First-principles data

When NiSe (phase not stated) is measured, the formation enthalpy is -14.1 kcal/mol (298 K). With r²SCAN, we obtain for hexagonal NiSe (spin-paired calculation) a ΔEf of -0.3 eV/atom.
Calculations on BaAg2TiSe4 [Cc] with r²SCAN yield a net magnetization of 0.0 μ_B/atom.
Calculations on Li10Ag2O7 [I-4m2] with r²SCAN yield a calculated density of 3.71 g/cm3, an E_compound − E_competing phases of 61 meV/atom and a cohesion energy of 3.76 eV/atom.
Calculations on Ti2Ni5Pt [C2/c] with r²SCAN yield a calculated density of 10.03 g/cm3, an E_compound − E_competing phases of 13 meV/atom, a cohesion energy of 5.34 eV/atom and a N(EF) of 0.15 per eV per atom.
With r²SCAN, we obtain for Zr3C2N [P63/mmc] a B0 of 233 GPa.
With HSE, we obtain for Ra2SbI [R-3m] a theoretical smallest valence-to-conduction band separation at the same k-point of 1.68 eV.
Calculations on GdMgTl [P63mc] with r²SCAN yield a net magnetization of 0.0 μ_B/atom.
With r2SCAN+U+rVV10, we obtain for KNiCrF6 [Imma] a cell volume per atom of 14 Å^3/atom.